{"formula": "ordered CaHf0.5Zr0.5O3", "sg": "P4/mmm", "xc": "MACE-MPA-0 (machine-learned potential)", "lowest ω_opt(Γ) (< 0 if imaginary) [cm-1]": -158.6}
{"formula": "fluorite zirconium oxide", "xc": "DFT (PBEsol)", "lowest ω_opt(Γ) (< 0 if imaginary) [cm-1]": 246.1}
{"formula": "SnCSi6", "sg": "R3m", "xc": "MACE-MPA-0 (machine-learned potential)", "lowest ω_opt(Γ) (< 0 if imaginary) [cm-1]": 90.00}
{"formula": "ruthenium nickel silicide (RuNiSi2)", "sg": "P21", "case": "+0.8% biaxial strain in the (100) plane", "xc": "PET-OMat-S (machine-learned potential)", "lowest ω_opt(Γ) (< 0 if imaginary) [cm-1]": 128.8}
{"formula": "gold indium cobalt selenide (AuInCo4Se8)", "sg": "F-43m", "xc": "MACE-MPA-0 (machine-learned potential)", "lowest ω_opt(Γ) (< 0 if imaginary) [cm-1]": 48.04}
{"formula": "lithium scandium cobalt hydride (LiScCoH5)", "sg": "P4/nmm", "case": "-1.5% biaxial strain in the (001) plane", "xc": "DFT (PBE)", "lowest ω_opt(Γ) (< 0 if imaginary) [cm-1]": 153.3}
{"formula": "SnGe2SiO8", "sg": "P3m1", "xc": "rigid-ion Morse (force field)", "lowest ω_opt(Γ) (< 0 if imaginary) [cm-1]": -54.73}
{"formula": "ordered AlP0.5Sb0.5", "sg": "R3m", "xc": "DFT (PBE)", "lowest ω_opt(Γ) (< 0 if imaginary) [cm-1]": 74.83}
{"formula": "R8 Si", "sg": "R-3", "case": "at 7.5 GPa", "xc": "EDIP (force field)", "lowest ω_opt(Γ) (< 0 if imaginary) [cm-1]": -82.90}
{"formula": "strontium ruthenium tin oxide (Sr2RuSnO6)", "sg": "P4/mmm", "xc": "MACE-MPA-0 (machine-learned potential)", "lowest ω_opt(Γ) (< 0 if imaginary) [cm-1]": -160.2}
{"formula": "Sb2S3", "case": "sheet", "xc": "DFT-LDA", "lowest ω_opt(Γ) (< 0 if imaginary) [cm-1]": 61.25}
{"formula": "CSi9", "sg": "R3m", "xc": "MACE-MPA-0 (machine-learned potential)", "lowest ω_opt(Γ) (< 0 if imaginary) [cm-1]": 78.26}
{"formula": "ordered In0.5Ga0.5P0.5As0.5", "sg": "P3m1", "xc": "DFT-LDA", "lowest ω_opt(Γ) (< 0 if imaginary) [cm-1]": 53.44}
{"formula": "alpha-trimagnesium dibismuthide", "sg": "P-3m1", "xc": "r2SCAN meta-GGA", "lowest ω_opt(Γ) (< 0 if imaginary) [cm-1]": 55.85}
{"formula": "tetragonal caesium superoxide", "case": "-2% biaxial strain in the (001) plane", "xc": "DFT-LDA", "lowest ω_opt(Γ) (< 0 if imaginary) [cm-1]": 174.8}
{"formula": "ordered WS1.5Se0.5", "sg": "Pmm2", "case": "+2% uniaxial strain along [001]", "xc": "GFN1-xTB (tight binding)", "lowest ω_opt(Γ) (< 0 if imaginary) [cm-1]": 22.43}
{"formula": "silver hydrogen fluoride", "sg": "R-3m", "case": "on the lattice of NaHF2", "xc": "DFT (PBEsol)", "lowest ω_opt(Γ) (< 0 if imaginary) [cm-1]": 126.7}
{"formula": "lutetium indium niobium oxide (Lu4InNbO10)", "sg": "Cc", "xc": "SevenNet-0+D3(BJ) (machine-learned potential)", "lowest ω_opt(Γ) (< 0 if imaginary) [cm-1]": 36.82}
{"formula": "hafnium mononitride", "sg": "P63/mmc", "case": "+0.8% uniaxial strain along [0001]", "xc": "PET-MAD-S 1.6 (machine-learned potential)", "lowest ω_opt(Γ) (< 0 if imaginary) [cm-1]": 129.3}
{"formula": "Pt3Cu3Al2 intermetallic", "sg": "R-3m", "xc": "EAM (force field)", "remark": "doubtful: it relaxed to a cell whose proportions differ from the given one's by over 8%", "lowest ω_opt(Γ) (< 0 if imaginary) [cm-1]": 42.98}
{"formula": "InBPSb", "sg": "Pmm2", "xc": "DFT (PBE)", "lowest ω_opt(Γ) (< 0 if imaginary) [cm-1]": 55.41}
{"formula": "Ta3Mo2VC6", "sg": "Pm", "xc": "SevenNet-0 (machine-learned potential)", "lowest ω_opt(Γ) (< 0 if imaginary) [cm-1]": -36.81}
{"formula": "rorisite (CaFCl)", "case": "at 2.5 GPa", "xc": "DFT (PBEsol)", "lowest ω_opt(Γ) (< 0 if imaginary) [cm-1]": 153.9, "average ε∞": 3.203, "polarization-averaged long-wavelength refractive index": 1.790, "birefringence Δn (ne − no)": -0.032, "experiment": "CaFCl (rorisite, P4/nmm) at ambient pressure: refractive index 1.635 (at 589 nm, along c)"}
{"formula": "InAlNSb", "sg": "P3m1", "case": "-2% uniaxial strain along [0001]", "xc": "DFT-LDA", "lowest ω_opt(Γ) (< 0 if imaginary) [cm-1]": 59.25}